DFT results

Crystal & Case & Method & Remark & Optical permittivity along a & Optical permittivity along b & Optical permittivity along c \\
\hline
Sr$_{3}$Ti$_{2}$O$_{7}$ (Ruddlesden-Popper) & (001) film clamped to the lattice of LaNiO3, space group Ccce, the ideal Ruddlesden-Popper cell's axes a ≤ b & GGA-PBEsol & the same calculation in PBEsol on the r2SCAN+rVV10 structure missed its lab check & 5.60 & 5.60 & 5.21 \\
oxygen-deficient Ga-doped rutile TiO$_{2}$ (2 Ti-site Ga and 1 O vacancy in 8 f.u.) & film orientation: (001), biaxial strain: 0%, space group: Cm, configuration: lowest in energy found, axes: ideal rutile cell with a ≤ b & LDA & the same calculation in PBEsol on the r2SCAN+rVV10 structure missed its lab check & 6.14 & 6.14 & 7.02 \\
B1 MgO with 4 substitutional Be on the Mg sublattice per 16-formula-unit supercell & one special quasirandom structure, (001) film biaxially strained by +1%, space group P1, pseudocubic a ≤ b & GGA-PBEsol & the same calculation in PBEsol on the r2SCAN+rVV10 structure missed its lab check & 3.20 & 3.21 & 3.18 \\
Ruddlesden-Popper Sr5Ti4O13 & (001) film clamped to the lattice of SrVO3, space group Ccce, the ideal Ruddlesden-Popper cell's axes a ≤ b & GGA-PBEsol & the same calculation in PBEsol on the r2SCAN+rVV10 structure missed its lab check & 5.91 & 5.91 & 5.61 \\
rutile TiO2 with 1 Ta for Ti and 1 N for O in 16 formula units & lowest arrangement found, stress-free, space group Cm, the ideal rutile cell's axes a ≤ b & GGA-PBEsol & the same calculation in PBEsol on the r2SCAN+rVV10 structure missed its lab check & 7.28 & 7.28 & 8.74 \\
perovskite SrTiO$_{3}$ containing 1 Sr vacancy and 2 interstitial H per 8 formula units & lowest in energy of the configurations tested, no applied stress, space group Pm, referred to pseudocubic axes a ≤ b ≤ c & LDA & the same calculation in PBEsol on the r2SCAN+rVV10 structure missed its lab check & 6.10 & 5.65 & 5.84 \\
oxygen-deficient La-doped rutile TiO$_{2}$ (2 Ti-site La and 1 O vacancy in 8 f.u.) & lowest-energy config. found, film: (001), biaxial strain: -2%, SG P1, axes: ideal rutile with a ≤ b & GGA-PBEsol & the same calculation in PBEsol on the r2SCAN+rVV10 structure missed its lab check; the rutile cell is partly reconstructed & 4.97 & 5.02 & 5.38 \\
(La, Sc) co-substituted perovskite SrTiO$_{3}$ (2 La on Sr sites and 2 Sc on Ti sites per 8 formula units) & monoclinic Cc, single special quasirandom structure at zero stress, pseudocubic axes a ≤ b ≤ c & LDA & the same calculation in PBEsol on the r2SCAN+rVV10 structure missed its lab check; its symmetry isn't settled & 5.75 & 5.75 & 5.79 \\
SrZrO$_{3}$ crystallized in a perovskite lattice & (111) film at 0% biaxial strain, space group Pnma, pseudocubic axes a ≤ b ≤ c & GGA-PBEsol & the same calculation in PBEsol on the r2SCAN+rVV10 structure missed its lab check & 4.65 & 4.68 & 4.68 \\
a (110) superlattice of rock-salt MgO and CaO & 3 and 1 cation planes in turn, stress-free, space group Pmmm, pseudocubic axes a ≤ b & LDA & the same calculation in PBEsol on the r2SCAN+rVV10 structure missed its lab check & 3.40 & 3.40 & 3.45 \\
Ca$_{2}$ZrO$_{4}$ (Ruddlesden-Popper) & Pbca (No. 61), (001) film strained biaxially by -2%, axes of the Ruddlesden-Popper aristotype cell, a ≤ b & GGA-PBEsol & the same calculation in PBEsol on the r2SCAN+rVV10 structure missed its lab check & 4.22 & 4.22 & 4.12 \\
rutile cell of 8 TiO$_{2}$ formula units with 1 Ti replaced with Al and 1 H inserted interstitially & most stable ordering identified (P1), optimized at zero stress, undistorted rutile axes labeled so that a ≤ b & GGA-PBEsol & the same calculation in PBEsol on the r2SCAN+rVV10 structure missed its lab check & 6.37 & 6.45 & 7.46 \\